* Ba2ZnAsP [Pmmn]: r²SCAN+rVV10 EFG V_zz (Ba) 2.23 ×10²¹ V/m², η of the EFG at Ba 0.76, magnitude of C_Q(Ba) 12.7 MHz, highest nuclear quadrupole resonance frequency of barium 6.95 MHz, EFG V_zz (Zn) 12.5 ×10²¹ V/m², η of the EFG at Zn 0.10
* tetragonal K2CuMnBr6 [#87]: r²SCAN+U+rVV10 EFG V_zz (K) -0.56 ×10²¹ V/m², η of the EFG at K 0.00, magnitude of C_Q(K) 0.823 MHz, highest nuclear quadrupole resonance frequency of potassium 0.412 MHz, EFG V_zz (Cu) -9.04 ×10²¹ V/m², η of the EFG at Cu 0.00
* rhombohedral CrRuF6 [#148]: r²SCAN+U EFG V_zz (Cr) -0.081 ×10²¹ V/m², η of the EFG at Cr 0.00, magnitude of C_Q(Cr) 0.293 MHz, highest nuclear quadrupole resonance frequency of chromium 0.146 MHz, EFG V_zz (Ru) 19.7 ×10²¹ V/m², η of the EFG at Ru 0.00
* monoclinic Ca3CoGa3 [#12]: r2SCAN EFG V_zz (Co) -3.14 ×10²¹ V/m², η of the EFG at Co 0.79, magnitude of C_Q(Co) 31.9 MHz, highest nuclear quadrupole resonance frequency of cobalt 6.39 MHz